Simulation summary

r²SCAN ΔSCF on r²SCAN+rVV10 geometries predicts that a surface Ti atom (bonded to 5 O, and to N of the adsorbate; 0.4 Å below the adsorbate-free surface's top heavy atom) beside the adsorbed product of the step SiH3* → SiH2* + H* (earlier: SiH3(NiPr2) dissociates at its bond to NiPr2) on clean (101) face of TiO$_{2}$ in the anatase structure (surface coverage 0.86 nm⁻²) (remark: its lab check passed, but had no case like this; the product may have lower forms; less sure for a transition metal in a compound) has a Ti 2p3/2 CLS relative to the substrate component of -0.67 eV, an initial-state term of ΔE$_{B}$(Ti 2p3/2) relative to the substrate line of -0.57 eV and a final-state (screening) contribution to the Ti 2p3/2 binding energy shift from the substrate line of -0.10 eV.